DFT results

With GGA-PBEsol, we obtain for the solute W on the (0001) surface of Ru (P63/mmc) (unreconstructed, with the A step (close-packed, with a square microfacet), on the vicinal (01-19) surface with terraces 10.5 Å wide on average, between A and B steps in turn, one W per 8.1 Å of step, with W as an adatom on the terrace, in an fcc hollow) (remark: not checked against measurements; on a coarse k-mesh) a site energy referenced to the most favourable on-terrace adatom site of 0.46 eV.